Computed values

We ran HSE06 on C13H11Br2N2Sb (space group Cm) (-1% biaxial strain in the (001) plane) and found that its calculated band gap is 3.0 eV. We ran HSE06 on triclinic Mo$_2$SSe$_3$ (space group No. 2) and found that its calculated band gap is 0.0 eV. When monoclinic TlCu$_3$Se$_2$ (space group No. 12) is calculated with GW (G0W0 from r²SCAN), the calculated band gap is 0.4 eV. We ran r2SCAN on hexagonal diplatinum silicide (under +1.12% shear between [0001] and [1-100]) and found that its calculated band gap is 0.0 eV. We ran r2SCAN on monoclinic Al$_2$TaNbO$_8$ (space group No. 8) (-1% biaxial strain parallel to (100)) and found that its calculated band gap is 4.2 eV. We ran PBEsol on rhombohedral KBa$_2$O$_6$I (space group No. 148) (remark: doubtful: the cell's symmetry or starting geometry may have kept it from a lower structure) and found that its calculated band gap is 2.8 eV. We ran HSE06 on rhombohedral Cd$_4$SnO$_5$ (space group No. 160) (under 8 GPa pressure) and found that its calculated band gap is 0.0 eV. We ran r2SCAN on monoclinic Ta$_3$VMoC$_5$ (space group No. 8) and found that its calculated band gap is 0.0 eV. We ran LDA on C18H4I4N4S4 (space group P-1) (at 4 GPa) and found that its calculated band gap is 1.1 eV. When rhombohedral Sc$_2$AsTe (space group No. 166) (+1% [11-20] uniaxial strain) is calculated with LDA, the calculated band gap is 0.0 eV. We ran HSE06 on CaNi2Sb2 (space group I4/mmm) (on the lattice of SrNi2Sb2) and found that its calculated band gap is 0.0 eV. We ran BLYP on Ba2HfTaO6 (space group P4/mmm) and found that its calculated band gap is 0.0 eV. When tetragonal Ni$_4$Cu$_3$ (space group No. 139) is calculated with HISS, the calculated band gap is 0.0 eV. When monoclinic Mn$_2$Au$_4$Cu$_3$ (space group No. 12) is calculated with PBEsol, the calculated band gap is 0.0 eV. When monoclinic CaPdGe (space group No. 14) (using the CaPdSi cell parameters) is calculated with HSE06, the calculated band gap is 0.0 eV. We ran mTASK on trigonal MgZnMo$_2$N$_4$ (space group No. 164) (ε = -3.6% along [0001], all other strain components zero) and found that its calculated band gap is 0.9 eV.